DFT results

DD-RSH-CAM run on cubic Al8SbAs7 (space group F-43m), Pb replacing Al, ordered alloy, 16e site, 4 As neighbours at a mean 2.48 Å finished: shortest Pb–As bond length, q = +1 = 2.67 Å, Pb off-site displacement, q = +1 = 0.05 Å, shortest Pb–As bond length, q = 0 = 2.75 Å, Pb off-site displacement, q = 0 = 0.03 Å, shortest Pb–As bond length, q = -1 = 2.81 Å, Pb off-site displacement, q = -1 = 0.41 Å
hybrid DFT (HSE06) run on cubic Al4Sb3As (space group P-43m), Pb replacing Al, ordered phase of the alloy finished: shortest Pb–As bond length, q = +1 = 2.73 Å, Pb off-site displacement, q = +1 = 0.07 Å